1. (110)-oriented LiMgPdHg surface (space group F-43m, no. 216), t_film = 9.2 Å: DFT (PBE) average distance from each atom to its closest neighbor 2.767 angstrom, film thickness t from the outermost nuclear positions 7.441 angstrom, minimum nearest-neighbour distance 2.728 angstrom
2. (010)-oriented Al₂B₂As₃Sb surface (space group Cm, no. 8), t_film = 9.3 Å: DFT (PBEsol) average distance from each atom to its closest neighbor 2.193 angstrom, film thickness t from the outermost nuclear positions 8.323 angstrom, minimum nearest-neighbour distance 2.020 angstrom
3. SrCuO2 (space group Cmcm), (001) surface, 4.0 Å film: DFT (PBE) average distance from each atom to its closest neighbor 1.995 angstrom, film thickness t from the outermost nuclear positions 2.377 angstrom, minimum nearest-neighbour distance 1.830 angstrom
4. rock-salt YBi (space group Fm-3m), (001) surface, 12.7 Å film: DFT (PBE) average distance from each atom to its closest neighbor 3.122 angstrom, film thickness t from the outermost nuclear positions 9.838 angstrom, minimum nearest-neighbour distance 3.070 angstrom
5. (0001)-oriented ilmenite-type magnesium metagermanate surface, t_film = 13.8 Å: DFT (PBEsol) average distance from each atom to its closest neighbor 1.906 angstrom, film thickness t from the outermost nuclear positions 12.01 angstrom, minimum nearest-neighbour distance 1.857 angstrom
6. (11-20)-oriented In₂GaPAs₂ surface (space group P3m1, no. 156), t_film = 8.4 Å: DFT (PBE) average distance from each atom to its closest neighbor 2.522 angstrom, film thickness t from the outermost nuclear positions 7.204 angstrom, minimum nearest-neighbour distance 2.383 angstrom
7. (110)-oriented zinc-blende aluminum antimonide surface, t_film = 11.0 Å: r2SCAN meta-GGA average distance from each atom to its closest neighbor 2.660 angstrom, film thickness t from the outermost nuclear positions 9.242 angstrom, minimum nearest-neighbour distance 2.639 angstrom
8. HfWTe8 (space group P422), (110) surface, 18.7 Å film: DFT (PBE) average distance from each atom to its closest neighbor 2.838 angstrom, film thickness t from the outermost nuclear positions 18.08 angstrom, minimum nearest-neighbour distance 2.729 angstrom
9. (001)-oriented Hf₅Te₄ surface (space group I4/m, no. 87), t_film = 3.8 Å: DFT (PBE) average distance from each atom to its closest neighbor 2.823 angstrom, film thickness t from the outermost nuclear positions 3.199 angstrom, minimum nearest-neighbour distance 2.797 angstrom
10. (10-10)-oriented hcp technetium surface (space group P6₃/mmc, no. 194), t_film = 7.1 Å: DFT (PBEsol) average distance from each atom to its closest neighbor 2.638 angstrom, film thickness t from the outermost nuclear positions 5.305 angstrom, minimum nearest-neighbour distance 2.626 angstrom
11. TiGeSi, (010)-oriented slab, ca. 9 Å thick, in the ordered crystal's own setting, outermost Ge sites occupied by V: DFT (PBEsol) average distance from each atom to its closest neighbor 2.534 angstrom, distance between the outermost atomic planes 6.884 angstrom, separation between a replacement atom and the closest atom in the rest of the thin film 2.414 angstrom
12. (11-20)-oriented nickel selenide surface (space group R3m, no. 160), t_film = 4.9 Å: DFT (PBEsol) average distance from each atom to its closest neighbor 2.325 angstrom, film thickness t from the outermost nuclear positions 3.488 angstrom, minimum nearest-neighbour distance 2.318 angstrom